DFT results

Compound  Space group  System  Theory  Remark  Result
Al7P2As3N2  R3m  -  SevenNet-l3i5 (machine-learned potential)  without LO-TO splitting  highest phonon wavenumber at q = 0 (without LO–TO splitting) 633 1/cm
SrCaN12  F222  -  HSE06 hybrid DFT  -  mean atomic volume 14.3 Å3/atom
AgNa3Cl3Br  Pm-3m  -  PET-MAD-S 1.6 (machine-learned potential)  -  bulk modulus B 32 GPa
Ga3Rh2Ni  P4/mmm  with the lattice vectors of IrRh2Ga3  DFT (PBEsol)  -  D(E) averaged from about 0.2 eV below to about 0.2 eV above E_F 0.544 states/eV per atom; intraband plasma frequency ω_p (isotropic average) 4.779 eV; basal-plane Drude plasma energy ħω_p 4.887 eV; c-axis unscreened plasma energy 4.556 eV; mean ρ_0 × λ over crystal directions 11.20 10⁻¹⁶ Ω m²; ρλ figure of merit for basal-plane transport 11.38 10⁻¹⁶ Ω m²
ZnCu3  I4/mmm  -  r2SCAN+SOC  -  mean atomic volume 11.9 Å3/atom
AlGaScN3  I4mm  pressure: 8 GPa  PBEsol on HSE06 bands + spin-orbit coupling  -  300 K electron mobility averaged over x, y and z 298.0 cm² V⁻¹ s⁻¹; electron mobility perpendicular to the c axis at 300 K 446.1 cm² V⁻¹ s⁻¹; electron mobility along the c axis at 300 K 1.951 cm² V⁻¹ s⁻¹; 300 K hole mobility μ_p, avg. over crystal directions 215.4 cm² V⁻¹ s⁻¹; hole mobility within the (001) plane at 300 K 271.8 cm² V⁻¹ s⁻¹; c-axis hole mobility at 300 K 102.7 cm² V⁻¹ s⁻¹
K2NbAsO6  Fm-3m  -  mBJ  -  electron effective mass m* 0.35 mₑ
In3Al2P2Sb3  R3m  -  DFT-LDA  -  mean atomic volume 28.0 Å3/atom
AgNa2Cl3  Immm  -  PBE0  -  frequency of the lowest Γ-point optical mode (negative values denote imaginary frequencies) 58.42 1/cm
NbWS2Se2  P-6m2  -  HSE06+D3(BJ)  -  D(E) averaged from about 0.2 eV below to about 0.2 eV above E_F 0.333 states/eV per atom; arithmetic mean of the Voigt and Reuss shear moduli 45.47 GPa; Hill Young's modulus E_H 111.9 GPa; stiffness matrix element C11 216.3 GPa; stiffness matrix element C12 60.87 GPa; stiffness matrix element C13 12.84 GPa
Al5PtMg  P4/mmm  -  MACE-MPA-0 (machine-learned potential)  -  bulk modulus B 94 GPa
Sc2Se2O6ClF  Pm  -  DFT (PBEsol)  -  hole effective mass m_h* harmonically averaged over directions 3.230 mₑ; arithmetic mean of the Voigt and Reuss shear moduli 20.32 GPa; Hill Young's modulus E_H 52.69 GPa; highest zone-center phonon frequency of the computed cell 855.1 1/cm; ν (Hill average) 0.296; polycrystalline longitudinal sound velocity 4.594 km/s
Hf2Ge  I4/mcm  -  HISS  -  mean atomic volume 19.2 Å3/atom
MgCdO2  I-42d  -  r2SCAN meta-GGA  -  mean atomic volume 13.8 Å3/atom
H2AlCl5  P1  -  HSE06+D3  without LO-TO splitting  highest phonon wavenumber at q = 0 (without LO–TO splitting) 2880 1/cm
Pb2Hf  P4/nmm  -  DFT-LDA  -  D(E) averaged from about 0.2 eV below to about 0.2 eV above E_F 0.730 states/eV per atom